Simulation summary

yttrium nickel silicide Y2NiSi2 (C2/m, No. 12); PBEsol; average distance d_avg from Si to the 2 nearest atoms: 2.400 Å
Cd2 K2 Rb2 Si1 Sn1 (Amm2, No. 38); r2SCAN; average distance d_avg from Si to the 2 nearest atoms: 2.554 Å
Sc4Si3Ge (Cm); r2SCAN; average distance d_avg from Si to the 2 nearest atoms: 2.461 Å; average distance d_avg from Ge to the 2 nearest atoms: 2.507 Å